Simulation summary

With HSE, we obtain for Cd4HgS4Te (space group Imm2) (-1% biaxial strain in the (001) plane) a volume of 27.2 Å³ per atom. With MACE-MPA-0 (machine-learned potential), we obtain for TaTiCN (space group Imm2) an energy of formation of -0.72 eV per atom. With PET-OMat-S (machine-learned potential), we obtain for ScNiSn (space group P63mc) an elastic constant C44 of 53.89 GPa, a Poisson's ratio (Hill average) of 0.293, a longitudinal speed of sound in a polycrystal of 4.813 km/s, a transverse speed of sound in a polycrystal of 2.602 km/s and an elastic Debye temperature of 327.3 K. With r²SCAN, we obtain for Y5RuAl4 (space group P4/mmm, no. 123) a density of 4.801 g/cm³, a mean distance to the nearest neighbour of 3.072 Å, a lattice constant a of 3.551 Å, a lattice constant c of 17.92 Å and a mean distance from the Y site to its first shell of neighbours of 3.185 Å. With r²SCAN, we obtain for NbIr2Ga (space group I4/mmm) an energy of formation of -0.61 eV per atom. With HSE, we obtain for CoRhIn2O8 (space group P-1, no. 2) a density of states within about 0.4 eV of the Fermi level of 0.146 states/eV per atom, a spin polarisation near the Fermi level of -97.21 %, a largest spin moment on one atom of 0.910 μB and an energy of mixing from RhInO4 and CoInO4 in the P21/c structure of -19.88 meV/atom. Calculations on SrCa2SnO (space group P4/mmm, no. 123) with WC yield a computed band gap of 0.00 eV. With r²SCAN, we obtain for Cs5H4F (space group C2/m) a lowest optical phonon at the zone centre (negative if imaginary) of 33.64 cm⁻¹. With HSE, we obtain for Ag2Rh5 (space group I4/mmm, no. 139) a volume of 14.6 Å³ per atom. Calculations on C5Ge4Si3 (space group P3m1) with GGA-PBEsol yield a volume of 12.6 Å³ per atom. Calculations on Ti2GeO6 (space group P-31m, no. 162) with GGA-PBEsol yield a bulk modulus of 235 GPa. Calculations on MnPtF6 (space group R-3, no. 148) (under uniaxial strain of +3% in the [11-20] direction, other dimensions fixed) with HSE yield a net moment of 0.00 μB per atom. Calculations on AcInS2 (space group P21/m) with MACE-MPA-0+D3(BJ) (machine-learned potential) (remark: doubtful: it relaxed to a cell whose proportions differ from the given one's by over 8%) yield a volume of 24.7 Å³ per atom. Calculations on chalcopyrite magnesium silicon nitride (space group I-42d, no. 122) (+1.5% strain applied along the [110] axis) with r²SCAN yield an energy relative to the unstrained cell of 1.462 meV/atom and a uniaxial stress, positive in tension of 3.019 GPa. Calculations on BaCaSn2Te4 (space group P2/m, no. 10) with GGA-PBEsol yield a mean electron mass of 0.19 electron masses. With GGA-PBEsol, we obtain for Hf2CrIn (space group P4/mmm, no. 123) a bulk modulus of 129 GPa. Calculations on CaPtPb2O6 (space group Cmmm, no. 65) (under 2.5 GPa pressure) with r²SCAN yield a longest distance from Pb to its first shell of neighbours of 2.225 Å and a change in volume of -1.817 %. Experimentally, unstrained KTaO3 (cubic perovskite, Pm-3m) has a band gap of 3.65 eV (77 K, second of two analyses of same data, Faraday effect). With DD-r²SCANH, we obtain for cubic KTO (-1% strain applied along the [111] axis) a computed band gap of 4.17 eV. With r²SCAN+rVV10, we obtain for Ge2O3 (space group R-3, no. 148) a computed band gap of 3.19 eV. Calculations on Ag2In2SeS3 (space group C2, no. 5) ((001)-plane biaxial strain: +0.5%) with evGW0@r²SCAN yield a computed band gap of 1.17 eV. Calculations on CsNa2As (space group R3m, no. 160) with MACE-MPA-0 (machine-learned potential) (remark: without LO-TO splitting) yield a top optical phonon of 199 cm⁻¹. Calculations on Mo3S4Se2 (space group P3m1) with r²SCAN+rVV10 (remark: without LO-TO splitting) yield a top optical phonon of 402 cm⁻¹. Calculations on Co5In (space group P-62m, no. 189) with HSE yield a net moment of 1.58 μB per atom. Calculations on Cs2Zn3Zr2S8 (space group P-1, no. 2) with DFT-LDA yield a computed band gap of 1.87 eV.